Computed values

According to PBEsol on r2SCAN+rVV10 geometries, a freestanding (110)-oriented Hf0.5Zr0.5O2 thin film 7 cation layers thick, cut from the ferroelectric orthorhombic Pca2_1 phase (polar axis c, Hf and Zr in alternate planes, bare) (remark: not checked against measurements) has a surface energy σ (mean of both faces) of 1.70 J/m^2, an excess energy over the monoclinic bulk crystal (space group P21/c) of 612.3 meV per cation, a polymorph energy of the bulk from which the slab was cut, measured from the monoclinic (P21/c) bulk of 55.8 meV per cation and an absolute vacuum-level difference between the two surfaces of 0.14 eV.
At the one-shot HSE06 on r2SCAN+rVV10 orbitals and geometries level, a freestanding (110)-oriented ZrO2 thin film 5 cation layers thick, cut from the ferroelectric orthorhombic Pca2_1 phase (polar axis c, bare) (remark: not checked against measurements) shows a surface energy σ (mean of both faces) of 1.63 J/m^2, an excess energy over the monoclinic bulk crystal (space group P21/c) of 818.6 meV per cation and a polymorph energy of the bulk from which the slab was cut, measured from the monoclinic (P21/c) bulk of 62.4 meV per cation.
According to HSE06 on r2SCAN+rVV10 geometries, a freestanding (101)-oriented HfO2 thin film 8 cation layers thick, cut from the ferroelectric orthorhombic Pca2_1 phase (polar axis c, at +1.5% biaxial strain, with 1 × (OH⁻ added on the positive face and H⁺ added on the negative face) per 37 Å² cell) (remark: not checked against measurements) has a surface energy σ (mean of both faces, relative to the equally strained crystal and free H2O at 0 K) of 1.24 J/m^2, an energy relative to the bulk monoclinic (P21/c) phase without strain and free H2O at 0 K of 449.9 meV per cation, a bulk energy difference ΔE (equally strained parent crystal minus unstrained monoclinic P21/c) of 88.0 meV per cation and an E(products) − E(reactants) per pair of charges put on the faces when the bare slab takes up H2O of -2.798 eV.
At the r2SCAN+rVV10 level, an isolated slab of 6 cation layers cleaved from bulk rutile TiO2 (P42/mnm) along the (101) plane (2×1 cell, with 5 H2O taken up on each face per 50 Å² cell) (remark: this method missed its lab check) shows a surface energy σ (mean of both faces, relative to the crystal and free H2O at 0 K) of -0.55 J/m^2 and a ΔE per adsorbed H2O with respect to the clean film (negative when adsorption is favored) of -1.253 eV.
According to RPBE on rescaled PBEsol geometries, the (223) surface of TiN (space group Fm-3m) (unreconstructed, vicinal to N-ended (111), lowest-energy edge termination in PBEsol at midway chemical potentials, whose least coordinated atom is N with 3 neighbours, with 0.33 fewer N atoms per period than the crystal and its terraces would have) (remark: not checked against measurements; a single point with large forces left, so relaxing it would change the energy) has a surface energy σ (chemical potentials midway between the pure elements' limits) of 2.54 J/m^2.
At the rev-vdW-DF2 level, the (311) NiSi2 surface (space group Fm-3m) (outer planes as cut: Si/Si/Ni/Si at depths of 0.0/0.8/1.2/1.6 Å) (remark: not checked against measurements; in this method the crystal is unstable against its neighbouring phases) shows a surface energy σ (at mid-range chemical potentials) of 1.54 J/m^2, a surface energy σ (Si-poor limit) of 1.54 J/m^2 and a surface energy σ (Si-rich limit) of 1.55 J/m^2.
At the optB88-vdW//rev-vdW-DF2 level, the (102) NiSi surface (space group Pnma) (outer planes as cut: Ni/Ni/Si/Ni at depths of 0.0/0.6/1.2/1.3 Å, axes: 5.2 × 3.4 × 5.6 Å) (remark: not checked against measurements) shows a surface energy σ (at mid-range chemical potentials) of 2.11 J/m^2.